Simulation summary

| formula | case | functional | distance between C and its nearest neighbor B in the 0 charge state [angstrom] | distance between C and its nearest neighbor B in the -1 charge state [angstrom] |
|---|---|---|---|---|
| zinc-blende AsB | C interstitial defect (Cᵢ) | r²SCAN | 1.52 | 1.50 |